Simulation summary

decomposition of adsorbed SiH<sub>3</sub>SiH<sub>2</sub> to adsorbed SiH<sub>3</sub> and adsorbed SiH<sub>2</sub> on the Ru(10-15) surface by RPBE//rev-vdW-DF2 (remark: an adsorbate has partly split; a lower path, on which other bonds change too, may exist) => energy barrier for the surface reaction from the adsorbed initial state 0.29 eV
(101)-oriented alpha-cristobalite SiO<sub>2</sub> with 4.9 Q3 Si-OH surface sites per nm², band of the Mo-O stretch of O bonded to Mo and Si (mixed with the Si-O stretch of O bonded to Mo and Si; one mode per cell) at the reacting site before the step O-MoCl4* + H2O + H2O → O-MoCl3(OH)* + HCl + H2O (earlier: MoCl5 binds at O-H and loses Cl as HCl), cell area 1.6 nm² by r2SCAN+rVV10 => average length of the stretching bonds 1.791 Å, axial component of the bond's Cartesian interatomic force constant 28.7 eV/Å², contribution of the assigned motion to the band 54 %
methyl-terminated OSG (SiCOH) with Me/Si ≈ 0.33 (Si<sub>30</sub>C<sub>10</sub>O<sub>55</sub>H<sub>30</sub> cell), reaction Si-CH3 + HF → Si-F + CH4 of one molecule with one Si-CH3 bond, single typical site: bond length 1.83 Å, Si under attack with 3 O and 1 C neighbors, departing C with 3 H and 1 Si neighbors and angles to the bond of 110°, 111° and 112° by r2SCAN+rVV10 (remark: this method missed its lab check on reaction energies; the glass is a bond-switching model) => ΔG<sub>rxn</sub> (25 °C, gas-phase byproduct, each gas at 1 bar) -1.49 eV, ΔG<sub>rxn</sub> (400 °C, gas-phase byproduct, each gas at 1 bar) -1.43 eV, ΔG<sub>rxn</sub> (900 °C, gas-phase byproduct, each gas at 1 bar) -1.32 eV
an isolated pair of neutral Ti and As atoms, lowest electronic state found, relative to the separate atoms by scalar-relativistic PBE0 (remark: not checked against measurements) => V(r = 1.2 Å) 43.74 eV, V(r = 1.3 Å) 28.00 eV, V(r = 1.4 Å) 17.44 eV, V(r = 1.5 Å) 10.53 eV, V(r = 1.6 Å) 5.873 eV, V(r = 1.8 Å) 0.346 eV
aqueous Si-H bond oxidation with AcOOH as the oxidant in the Si(GeH<sub>3</sub>)F<sub>2</sub>-H cluster used to model SiGe, 3 extra explicit H2O, [etchant] = 1 M, multistep oxidation pathway by LC-ωPBE-D3(BJ)/SMD//B3LYP-D4 (remark: this method missed its lab check) => largest free energy barrier at 25 °C measured from the reactants or any preceding minimum 89.5 kJ/mol, base-10 logarithm of the per-bond Eyring rate in s⁻¹ at 25 °C and an etchant concentration of 1 mol L⁻¹ -2.9
amorphous Al2O3 between Mo(110) electrodes, Mo atom (bonded to 14 Mo at 2.71 to 3.17 Å; 4.4 Å into the electrode from the electrode's outer plane) in a stack by r²SCAN (remark: one small model of the interface; the stack has a lower, rebuilt form) => net atomic charge of Mo from Bader analysis of the ground state 0.01 e
hydrogen-passivated silicon (001) 2×1 surface with one C neighbour in the top layer, at the nearest equivalent site not bonded to the reaction site, reaction H* + H* → H2(g) (recombinative desorption) at the two atoms of one dimer (Si-H and Si-H), 2.36 nm² surface cell by RPBE//r2SCAN+rVV10 (remark: not checked against measurements) => overall reaction energy, products separated 1.83 eV, pre-desorption reaction energy (to adsorbed products) 1.86 eV, desorption energy of the gaseous product -0.03 eV
hydroxylated α-Al2O3(0001), with 15.3 bridging OH per nm², reaction O-H* + Si2Cl6 → O-Si(SiCl3)Cl2* + HCl (first ligand exchange; SiCl3 = trichlorosilyl), 1.37 nm² cell by r2SCAN+rVV10 (remark: that state lies past the path's highest saddle) => zero-point energy correction to the adsorption energy before reaction -0.01 eV
aluminum-doped Si<sub>3</sub>Ge (P-4m2) containing 7.5×10²⁰ cm⁻³ of substitutional Al_Si (2.08% of that sublattice), ordered alloy, periodic array of neutral dopants, site beside 2 Si and 2 Ge, at the undoped r2SCAN lattice, site symmetry mm2, no spin-orbit coupling by TASK on r2SCAN geometries (remark: not checked against measurements; another form is close in energy, and other methods may prefer it) => energy of the conduction valley at 0.33 of the way from Γ to Z relative to the band edge (undoped host) 0.254 eV, change on doping in the energy of the conduction valley at 0.33 of the way from Γ to Z relative to the band edge 0.002 eV
midpoint structure between the AbbA BccB and AbbA CaaC registries of R-stacked bilayer InSe, ε<sub>xx</sub> = ε<sub>yy</sub> = +4%, atomic planes listed from the bottom, A/B/C for anions and a/b/c for cations by r2SCAN+rVV10 (remark: not checked against measurements) => E − E(AbbA BccB) 25.70 meV per unit cell, d<sub>int</sub> (distance between the layers' facing atomic planes) 3.193 Å
bulk brookite (Pbca) TiO2 by r2SCAN+rVV10 (remark: not checked against measurements) => volume per cation 31.94 Å³
subsurface interstitial O under the Al-terminated γ-TiAl(110) surface, indices of the four-atom cell, the most weakly bound atom of an adsorbed layer of 4.4 O atoms/nm² (3 per cell), with the others left on the surface, most stable site 2.15 to 5 Å deep by rev-vdW-DF2 (remark: this method missed its lab check on pure metals) => energy relative to adsorbed O 0.56 eV